| Crystal | Space group | Theory | Lattice parameter along the a axis [Å] | Unit-cell edge length c [Å] | Density [g/cm3] | Average nearest-neighbor distance [Å] |
|---|---|---|---|---|---|---|
| BaGeCO | P3m1 | DFT (PBEsol) | 3.519 | 6.536 | 5.638 | 2.083 |